First-principles data

Compound	Space group	Case	Functional	Remark	Result
Hf2N2Se	P-3m1	-	PBEsol	-	lowest optical phonon frequency at Γ (imaginary shown as negative) 117.2 cm^-1; average high-frequency dielectric constant 9.833; orientation-averaged phonon thermal conductivity at 300 K 16.32 W/mK; lattice thermal conductivity κ_⊥ (normal to c) at 300 K 20.32 W/mK; κ_L along the c axis at 300 K 8.322 W/mK; direction-averaged lattice contribution to the thermal conductivity at 300 K with every element isotopically pure 17.90 W/mK
YHfIr2Al	I-4m2	on the lattice of YTiIr2Al	PBEsol	-	lowest optical phonon frequency at Γ (imaginary shown as negative) 100.5 cm^-1
zirconium trisulfide (ZrS3)	P21/m	+0.75% uniaxial strain along [100]	GFN1-xTB (tight binding)	doubtful: it relaxed to a cell whose proportions differ from the given one's by over 8%	lowest optical phonon frequency at Γ (imaginary shown as negative) 78.43 cm^-1
Ti3Cu	Pm-3n	on the lattice of Ti3Au	PBEsol	-	lowest optical phonon frequency at Γ (imaginary shown as negative) 118.7 cm^-1
FrCs4HBr4	I4/m	-1.5% uniaxial strain along [100]	PET-MAD-S 1.6 (machine-learned potential)	-	lowest optical phonon frequency at Γ (imaginary shown as negative) -37.85 cm^-1
chalcopyrite silver gallium sulfide	-	-	r²SCAN	-	lowest optical phonon frequency at Γ (imaginary shown as negative) 34.46 cm^-1
Ga2Al3Bi5	I-4m2	-	LDA	-	lowest optical phonon frequency at Γ (imaginary shown as negative) 36.39 cm^-1
3R-molybdenum disulfide	R3m	-1% uniaxial strain along [1-100]	r2SCAN+D3(BJ)	-	lowest optical phonon frequency at Γ (imaginary shown as negative) 289.7 cm^-1
In2AlN2Sb	P3m1	-	MACE-MPA-0 (machine-learned potential)	-	lowest optical phonon frequency at Γ (imaginary shown as negative) 31.62 cm^-1
PbWF6	Fm-3m	on the lattice of CaWF6	r²SCAN	-	lowest optical phonon frequency at Γ (imaginary shown as negative) -136.3 cm^-1
Zn3S2Se	R3m	-	PBEsol	-	lowest optical phonon frequency at Γ (imaginary shown as negative) 54.13 cm^-1; average high-frequency dielectric constant 6.460; mean long-wavelength refractive index 2.542; optical anisotropy Δn (n_e − n_o) 0.009
Sc6AsPS4	C2/m	-	r²SCAN	-	lowest optical phonon frequency at Γ (imaginary shown as negative) 132.2 cm^-1